Computed values

## Bi$_2$BaO$_6$ (P6$_3$/mcm, no. 193)
r2SCANh results
heat of formation: -1.46 eV per atom

## SnAgSc (P-62m, no. 189)
DFT (r2SCAN) results
heat of formation: -0.49 eV per atom

## ZnFeCsAs$_2$ (P4/nmm, no. 129)
DFT (r2SCAN) results
heat of formation: -0.42 eV per atom

## Sn$_2$AlNb$_5$ (I4/mcm, no. 140)
DFT-PBE results
heat of formation: -0.23 eV per atom

## MnHg$_2$Rb$_2$S$_4$ (C2/c, no. 15)
DFT (r2SCAN) results
heat of formation: -0.90 eV per atom

## MgSnF4 (P3m1)
DFT-PBE results
heat of formation: -2.82 eV per atom

## OsMnAs (P-62m, no. 189)
DFT-PBE results
heat of formation: 0.11 eV per atom

## Ti2MoTe2 (I4/mmm)
r2SCAN+rVV10 results
heat of formation: -0.57 eV per atom

## LiGe2N3 (Cmc21)
hybrid DFT (HSE06) results
heat of formation: -0.37 eV per atom

## RbCr(C2O4)2·2H2O (C2/m)
r2SCAN+U results
heat of formation: -1.46 eV per atom

## AgTaO3 (P4/mbm)
r2SCANh results
heat of formation: -2.25 eV per atom

## Fe$_3$Na$_8$S$_8$ (C2, no. 5)
DFT-PBEsol results
heat of formation: -0.85 eV per atom

## Cs2CrF5 (P4/mmm)
r2SCAN+U results
heat of formation: -3.12 eV per atom

## Ca3AsBr3 (Pm-3m, cubic)
r2SCAN+rVV10 results
heat of formation: -2.05 eV per atom

## NaGd3N2F4 (C2/m)
DFT-PBE results
heat of formation: -2.69 eV per atom

## SrCdO2 (R-3m, rhombohedral)
r2SCANh results
heat of formation: -1.93 eV per atom